According to r²SCAN, AgAlO2 in Pna21 has a rigidity modulus of 32 GPa and a Young's modulus (Y) of 88 GPa.

According to r²SCAN, Pd2MoO4 in No. 15 has a volume of 12.5 A^3/atom.